Computed values

Calculations on tetragonal AgAl2La3 (#123) with DFT-r2SCAN yield an aluminum 3p occupation number per atom of 1.9 and a band center ε_3p − EF of occupied Al states of -1.35 eV.